Calculated properties

When PbZnSbF (P4/nmm, #129) is calculated with OFR2, the R(589 nm) is 46.46 %, the index of refraction at 589 nm is 4.780, the imaginary refractive index (589 nm) is 1.518, the index of refraction at 193 nm is 0.874 and the imaginary refractive index (193 nm) is 1.884.

We ran SCAN+rVV10 on MgPtGa (I4mm) and found that its R(589 nm) is 46.59 %, its index of refraction at 589 nm is 2.988, its imaginary refractive index (589 nm) is 2.544, its index of refraction at 193 nm is 1.494 and its imaginary refractive index (193 nm) is 2.210.

When CuAu-type NbIr (+2% uniaxial strain along [001]) is calculated with DFT-LDA, the R(589 nm) is 60.56 %, the index of refraction at 589 nm is 4.446, the imaginary refractive index (589 nm) is 3.928, the index of refraction at 193 nm is 1.164 and the imaginary refractive index (193 nm) is 2.612.

When ordered W₀.₇₅Mo₀.₂₅Mn₂ (P3m1, #156) is calculated with SCAN, the R(589 nm) is 67.17 %, the index of refraction at 589 nm is 2.971, the imaginary refractive index (589 nm) is 4.520, the index of refraction at 193 nm is 0.992 and the imaginary refractive index (193 nm) is 2.813.

We ran r2SCAN meta-GGA on Cu₂CdSnTe₄ (Pmm2, #25) and found that its R(589 nm) is 28.71 %, its index of refraction at 589 nm is 3.032, its imaginary refractive index (589 nm) is 0.869, its index of refraction at 193 nm is 1.515 and its imaginary refractive index (193 nm) is 2.215.

We ran r2SCAN meta-GGA on MgZnSiAl₂ (I4mm, #107) (+3% uniaxial strain along [110]) and found that its R(589 nm) is 55.95 %, its index of refraction at 589 nm is 5.501, its imaginary refractive index (589 nm) is 2.772, its index of refraction at 193 nm is 0.368 and its imaginary refractive index (193 nm) is 2.261.

When Hf₂NbB₄ (Immm, #71) is calculated with DFT (PBEsol), the R(589 nm) is 52.84 %, the index of refraction at 589 nm is 3.387, the index of refraction at 193 nm is 2.109 and the imaginary refractive index (193 nm) is 2.052.

When BeZrIrAl (P4̄2m, #111) is calculated with r2SCAN-L, the R(589 nm) is 49.79 %, the index of refraction at 589 nm is 4.160, the imaginary refractive index (589 nm) is 2.553, the index of refraction at 193 nm is 1.595 and the imaginary refractive index (193 nm) is 2.574.

When Zr₂Ta₃Cr (R3̄m, #166) (+2.4% uniaxial strain along [1-100], other dimensions held) is calculated with WC, the R(589 nm) is 62.51 %, the index of refraction at 589 nm is 3.875, the imaginary refractive index (589 nm) is 4.192, the index of refraction at 193 nm is 1.196 and the imaginary refractive index (193 nm) is 2.621.

When Ta₃Mo₅ (R32, #155) is calculated with r2SCAN meta-GGA, the R(589 nm) is 64.43 %, the index of refraction at 193 nm is 1.552 and the imaginary refractive index (193 nm) is 3.052.

We ran r2SCAN meta-GGA on IrAlO4 (I41md) (at 7.5 GPa) and found that its R(589 nm) is 26.22 %, its index of refraction at 589 nm is 2.274, its imaginary refractive index (589 nm) is 1.269, its index of refraction at 193 nm is 2.292 and its imaginary refractive index (193 nm) is 0.875.

When Mg₄IrPtAl₂ (P6̄m2, #187) (at 6 GPa) is calculated with mBEEF, the R(589 nm) is 50.85 %, the index of refraction at 589 nm is 3.198, the imaginary refractive index (589 nm) is 2.899, the index of refraction at 193 nm is 1.324 and the imaginary refractive index (193 nm) is 1.741.